crystal  functional  remark  ΔE<sub>diss</sub>(0 K) [eV]
the gas-phase dissociation SeMeBr → SeMe + Br  B2GP-PLYP-D3(BJ)//ωB97X-D3(BJ)  not checked against measurements  2.13
gas-phase dissociation MoO2(OMe)2 → MoO(OMe)2 + O  ωB97M-V//ωB97X-D3(BJ)  not checked against measurements; a ground state's spin is unsure  6.31
gas-phase dissociation pyrrolidine → NC4H8 + H  CCSD(T)//ωB97X-D3(BJ)  not checked against measurements  3.87
gas-phase dissociation AsCl2(SMe) → AsCl(SMe) + Cl  CCSD(T)//ωB97X-D3(BJ)  not checked against measurements  3.17